First-principles data

Q: What does DFT (r2SCAN) give for a neutral Ga-on-As antisite in Ga3AlP2As2 (Cmm2) (32-atom cell) (remark: doubtful: the moment doesn't fit the electron count, so bands are partly filled on this k-mesh)?
A: The net spin magnetic moment per cell is 0.889 Bohr magnetons and the largest local magnetic moment (spin contribution) is 0.137 Bohr magnetons.